| formula | symmetry | case | method | result |
|---|---|---|---|---|
| cubic Rh3V | Pm-3m | - | PET-OMat-S (machine-learned potential) | longitudinal wave velocity of the polycrystalline aggregate 6.412 km/s; transverse sound velocity vt of the polycrystalline aggregate 3.733 km/s; Debye temperature from elastic constants 515.0 K |
| cubic InCu4Ca | F-43m | P = 2 GPa | MS1 | atomic volume 15 Å3/atom |